Calculated properties

HSE06 on r2SCAN+rVV10 geometries run on La,F-codoped monoclinic ZrO2 (P21/c) with La on 3.12% of cation sites and F on 1.56% of anion sites, zero external stress, random alloy modelled by one Zr31LaO63F SQS (remark: not checked against measurements) finished: energy referenced to the polar Pca21 structure = -55.1 meV per formula unit
DFT-HSE06 run on zincblende aluminum arsenide (F-43m), Cd-on-Al substitution, chemical potentials referenced to the elemental phases (remark: not checked against measurements) finished: defect formation energy E^f for a mid-gap Fermi level = 1.36 eV, stable charge state q at midgap EF = -1 e, E_f(q = 0, EF = E_VBM) = 1.94 eV, E_f(q = -1, EF = E_VBM) = 2.41 eV
r2SCAN on HSE06 geometries run on alpha-aluminum oxide (R-3c), Fe-on-Al substitution, charge -1, spin 2, about C1 symmetry, nucleus: O with 3 Al at 1.82 to 1.94 Å and 1 Fe at 1.95 Å, 1.95 Å from the atom with the most spin finished: oxygen-17 quadrupole coupling constant (QCC) = 1.99 MHz, spin density integrated over the atom's Voronoi cell = 0.088 electrons
ωB97M-V/C-PCM//B3LYP-D4 run on Si–O bond-breaking reaction in aqueous HF2⁻ etching of strained SiO2, modeled at SiF2-O in the ring cluster SiF2O(SiH2O)2, 1 M etchant, 3 more waters treated explicitly, associative channel, distinct from the lowest-lying path found (remark: this method missed its lab check) finished: Δ‡G at 25 °C (greatest increase from the reactants or any preceding local minimum) = 29.1 kJ mol⁻¹